First-principles data

Q: What does vdW-DF-C09 give for Zn3Ag5 (space group Amm2)?
A: The formation energy is -0.07 eV/atom.

Task: estimate the GGA-PBE result for AlNb2 (space group P63/mmc) (remark: doubtful: it includes the strain energy of another functional's geometry).
Answer: formation energy -0.18 eV/atom

Task: estimate the GGA-PBEsol result for Zn2SnSiN4 (space group Pc).
Answer: formation energy -0.42 eV/atom

Task: estimate the GGA-PBEsol result for Mn2Fe5Co (space group C2/m).
Answer: formation energy 0.06 eV/atom

Q: What does rev-vdW-DF2 give for In6Se5S (space group Cm)?
A: The formation energy is -0.50 eV/atom.

Task: estimate the SevenNet-l3i5 (machine-learned potential) result for Ti3Nb3Al2C4 (space group P-3m1).
Answer: formation energy -0.70 eV/atom

Task: estimate the PET-OMat-S (machine-learned potential) result for Mg2CdHgTe4 (space group Cm).
Answer: formation energy -0.59 eV/atom

Q: What does PET-OMAD-S+D3(BJ) (machine-learned potential) give for AlGa2BP4 (space group P-42m)?
A: The formation energy is -0.30 eV/atom.

Task: estimate the GGA-PBEsol result for CdSnSi2O6 (space group C2/c).
Answer: formation energy -2.19 eV/atom

Q: What does GGA-PBE give for BiTaTe4 (space group Pmn21) (remark: doubtful: it includes the strain energy of another functional's geometry)?
A: The formation energy is -0.16 eV/atom.

Task: estimate the MACE-MPA-0 (machine-learned potential) result for MgAu2PbSn2 (space group R3m).
Answer: formation energy -0.26 eV/atom

Experimentally, AlZr (Cmcm) has a formation enthalpy of -85 kJ/mol.
Task: estimate the SevenNet-0 (machine-learned potential) result for AlZr (space group P-6m2).
Answer: formation energy -0.30 eV/atom

Q: What does GGA-PBE give for Ge3SiO8 (space group C2) (remark: doubtful: it includes the strain energy of another functional's geometry)?
A: The formation energy is -1.82 eV/atom.

Task: estimate the GGA-PBE result for Cd3Se2Te (space group P3m1).
Answer: formation energy -0.55 eV/atom

Task: estimate the GGA-PBEsol result for ScCu3In2O6 (space group C2/m).
Answer: formation energy -1.55 eV/atom

Q: What does SevenNet-l3i5 (machine-learned potential) give for Ru4Co2Cu2Al7 (space group Cm)?
A: The formation energy is -0.40 eV/atom.